Computed values

formula	system	method	remark	result
reaction Rh(acac)(cod)* → Rh(cod)* + acac* on Rh(111) precovered with 5.7 NH per nm²	1.57 nm² cell, acac: acetylacetonate, cod: 1,5-cyclooctadiene	rev-vdW-DF2	this method missed its lab check on clean surfaces' barriers	activation barrier relative to the adsorbed reactant 1.07 eV; apparent activation barrier, referenced to the gas-phase reactant -0.22 eV
isomerization of the cyclic adsorbate cyclo[CH(O)CHCHCHCH]* to ring-opened CHCHCHCH(CH)O* on Mo(111)	-	RPBE//rev-vdW-DF2	-	activation barrier relative to the adsorbed reactant 1.15 eV
the reaction HCHO* → HCO* + H* on Ru(10-11)	-	RPBE//rev-vdW-DF2	-	activation barrier relative to the adsorbed reactant 0.13 eV; apparent activation barrier, referenced to the gas-phase reactant -0.91 eV
dissociation of Ta(NH2)F* into Ta(NH)F* and H* on N-terminated ε-TaN(10-11)	-	r2SCAN+rVV10//rev-vdW-DF2	the same calculation in rev-vdW-DF2 missed its lab check	activation barrier relative to the adsorbed reactant 0.88 eV
bond scission of adsorbed CHCHCCH that gives CHCHCC* and H* on copper (111)	-	rev-vdW-DF2	this method missed its lab check	activation barrier relative to the adsorbed reactant 1.34 eV
SiH2CH3* dissociation to CH3* and SiH2* on the silicon-terminated (021) surface of C49-phase TiSi2 (a < c < b setting)	-	optB88-vdW//rev-vdW-DF2	the same calculation in rev-vdW-DF2 missed its lab check	activation barrier relative to the adsorbed reactant 1.49 eV
bond scission of adsorbed SiF(CH3)3 that gives Si(CH3)3* and F* on iridium (111)	-	r2SCAN+rVV10//rev-vdW-DF2	the same calculation in rev-vdW-DF2 missed its lab check	activation barrier relative to the adsorbed reactant 1.08 eV; apparent activation barrier, referenced to the gas-phase reactant 0.55 eV
the reaction CH3CH2CH2* → CH3CH2CH* + H* on Ni/Si-terminated NiSi(010) (axes b < a < c)	-	RPBE//rev-vdW-DF2	-	activation barrier relative to the adsorbed reactant 1.38 eV
reaction AlH2(acac)* → AlH(acac)* + H* on Al/Ir-terminated IrAl(110)	acac: acetylacetonate	rev-vdW-DF2	this method missed its lab check; a bond is so stretched that an adsorbate may be little more than its pieces	activation barrier relative to the adsorbed reactant 0.16 eV
breakdown of CHC already adsorbed on Si-terminated NbSi2(10-12) into CH* and adsorbed C	-	rev-vdW-DF2	this method missed its lab check	activation barrier relative to the adsorbed reactant 1.17 eV
the reaction CH2NH2* → CH2* + NH2* on Al/Sc-terminated Al3Sc(111)	-	r2SCAN+rVV10//rev-vdW-DF2	the same calculation in rev-vdW-DF2 missed its lab check	activation barrier relative to the adsorbed reactant 1.22 eV
the reaction Al(N(CH3)2)2Cl* → Al(N(CH3)2)2* + Cl* on Al-terminated Al3Ta(110)	-	rev-vdW-DF2	this method missed its lab check; the top lies below the separated reactants or products	activation barrier relative to the adsorbed reactant 0.60 eV; apparent activation barrier, referenced to the gas-phase reactant -2.51 eV
reaction AlCpI2* → AlI2* + (Cp)* on Al/Ni-terminated NiAl(110)	-	RPBE//rev-vdW-DF2	-	activation barrier relative to the adsorbed reactant 0.54 eV; apparent activation barrier, referenced to the gas-phase reactant 0.21 eV
the reaction Mo(NH2)I3* → MoI3* + NH2* on Mo/N-terminated β-Mo2N(001)	-	optB88-vdW//rev-vdW-DF2	the same calculation in rev-vdW-DF2 missed its lab check; the program warned about an electronic state; close to its periodic image, so may depend on the cell's size; further bonds break past the saddle	activation barrier relative to the adsorbed reactant 1.16 eV
SiHCH3* → CH3* + SiH* on Si-terminated RhSi(011) (MnP-type, b < a < c)	-	rev-vdW-DF2	this method missed its lab check	activation barrier relative to the adsorbed reactant 0.89 eV
cyclo[CH2CH2CH2CH2CH2CH]* -> cyclo[CH2CH2CH2CH2CHCH]* + H* on Al-terminated Al3Ti(110)	-	rev-vdW-DF2	this method missed its lab check	activation barrier relative to the adsorbed reactant 1.22 eV
cyclo[CH(SiCl)CHCHCHCH]* -> cyclo[CH(Si)CHCHCHCH]* + Cl* on Si-terminated Mo3Si(110)	-	RPBE//rev-vdW-DF2	-	activation barrier relative to the adsorbed reactant 0.21 eV
reaction HCl* → Cl* + H* on Si-terminated tetragonal MoSi2(112) precovered with 3.2 Cl per nm²	surface cell area 1.24 nm²	r2SCAN+rVV10//rev-vdW-DF2	the same calculation in rev-vdW-DF2 missed its lab check on clean surfaces' barriers	activation barrier relative to the adsorbed reactant 0.37 eV; reverse barrier referenced to the products adsorbed separately 1.56 eV; TS energy shift, covered minus clean surface, gas-referenced 0.05 eV
Al(CH3CH(CH3)O)Cl2(ad) → AlCl2(ad) + CH3CH(CH3)O(ad) on γ-TiAl(110) (Al termination)	-	optB88-vdW//rev-vdW-DF2	the same calculation in rev-vdW-DF2 missed its lab check	activation barrier relative to the adsorbed reactant 0.86 eV; apparent activation barrier, referenced to the gas-phase reactant -1.81 eV
Al(CH3CH(CH2)CH3)2(acac)* dissociation into Al(CH3CH(CH2)CH3)2* and acac* on Al/Rh-terminated RhAl(110)	acac: acetylacetonate	optB88-vdW//rev-vdW-DF2	the same calculation in rev-vdW-DF2 missed its lab check; the barrier may be too low, as DFT didn't follow the whole path; DFT didn't follow the whole path	activation barrier relative to the adsorbed reactant 0.96 eV; apparent activation barrier, referenced to the gas-phase reactant -0.89 eV
reaction TiCpCl2* → TiCpCl* + Cl* on N/Ti-terminated TiN(100)	-	optB88-vdW//rev-vdW-DF2	the same calculation in rev-vdW-DF2 missed its lab check	activation barrier relative to the adsorbed reactant 0.79 eV
SiCl3CH2CHCH2* → SiCl2CH2CHCH2* + Cl* on the Si-terminated CoSi2(111) surface	-	r2SCAN+rVV10//rev-vdW-DF2	the same calculation in rev-vdW-DF2 missed its lab check	activation barrier relative to the adsorbed reactant 1.06 eV; apparent activation barrier, referenced to the gas-phase reactant 0.18 eV
the reaction Co(iPr-amd)2* → Co(CH3CH(CH2)NC(CH3)NCH(CH3)CH3)(iPr-amd)* + H* on Co/Si-terminated CoSi(100)	iPr-amd: N,N'-diisopropylacetamidinate	rev-vdW-DF2	this method missed its lab check; close to its periodic image, so may depend on the cell's size; the barrier may be too low, as DFT didn't follow the whole path	activation barrier relative to the adsorbed reactant 0.52 eV
Si–H bond cleavage in SiH* to form Si* and H* on Si-terminated PtSi(011) (axis convention b < a < c)	-	rev-vdW-DF2	this method missed its lab check	activation barrier relative to the adsorbed reactant 0.44 eV
the reaction CH3CH* → CH2CH* + H* on Si-terminated TiSi(210) (axes b < c < a)	-	rev-vdW-DF2	this method missed its lab check	activation barrier relative to the adsorbed reactant 0.63 eV
the reaction Al(N(CH3)2)2(Me-amd)* → Al(N(CH3)2)(Me-amd)* + N(CH3)2* on Al-terminated θ-CuAl2(001)	Me-amd: N,N'-dimethylacetamidinate	r2SCAN+rVV10//rev-vdW-DF2	the same calculation in rev-vdW-DF2 missed its lab check	activation barrier relative to the adsorbed reactant 1.31 eV; apparent activation barrier, referenced to the gas-phase reactant -1.57 eV
HBr* + * → Br* + H* on Si-terminated tetragonal WSi2(112), with * a surface site	-	r2SCAN+rVV10//rev-vdW-DF2	the same calculation in rev-vdW-DF2 missed its lab check	activation barrier relative to the adsorbed reactant 0.01 eV; apparent activation barrier, referenced to the gas-phase reactant -0.30 eV
the reaction Ni(CH3N(CH3)CH2C(CH3)O)* → Ni* + CH3N(CH3)CH2C(CH3)O* on Ni(111)	-	RPBE//rev-vdW-DF2	close to its periodic image, so may depend on the cell's size	activation barrier relative to the adsorbed reactant 1.53 eV
CH3OH* → CH3O* + H* on the Si-terminated Mo5Si3(110) surface	-	optB88-vdW//rev-vdW-DF2	the same calculation in rev-vdW-DF2 missed its lab check	activation barrier relative to the adsorbed reactant 0.42 eV; apparent activation barrier, referenced to the gas-phase reactant -0.25 eV
AlHF* → AlF* + H* on the Al-terminated RuAl(100) surface	-	RPBE//rev-vdW-DF2	-	activation barrier relative to the adsorbed reactant 0.79 eV
the reaction CCCHCO* → CHCO* + C2* on W(110)	-	rev-vdW-DF2	this method missed its lab check	activation barrier relative to the adsorbed reactant 0.76 eV
bond scission of adsorbed BH2Cl that gives BHCl* and H* on cobalt (0001)	-	r2SCAN+rVV10//rev-vdW-DF2	the same calculation in rev-vdW-DF2 missed its lab check	activation barrier relative to the adsorbed reactant 0.34 eV; apparent activation barrier, referenced to the gas-phase reactant -1.85 eV